First-principles data

formula & space group & system & method & result & experimental value \\
\hline
HfZrWSe6 & P312 & - & rev-vdW-DF2 & formation energy per atom -0.9 eV/atom & - \\
GaIn$_{3}$TeSe$_{2}$S & P2/m & sheared by +2.25% between the [100] and [010] axes & r2SCAN+D3(BJ) & strain energy E$_{s}$ 1.125 meV/atom; shear stress 0.554 GPa & - \\
InGa3AsPSb2 & I212121 & - & HSE12s & calculated min. direct gap 0.710 eV & - \\
Ag$_{12}$W & Im-3 & - & SevenNet-l3i5 (machine-learned potential) & B$_{0}$ 78 GPa & - \\
HfPtSSe3 & Cm & - & LMBJ & reciprocal of the direction-averaged inverse hole effective mass 1.101 m_0 & - \\
defect pyrochlore TaKO$_{3}$ & - & - & HSE06@PBE & calculated E$_{gap}$ 4.9 eV & band gap = 4.6 eV (powder) \\
HfGeSi$_{2}$O$_{8}$ & P3 & ε$_{biax}$ = +0.8% in the (0001) plane & PET-OMAD-S (machine-learned potential) & strain energy E$_{s}$ 0.312 meV/atom; mean in-plane normal stress in the tension-positive convention 0.334 GPa & - \\
NbTaN$_{2}$ & P3m1 & - & r2SCAN meta-GGA & volume per atom 13 Å^3/atom & - \\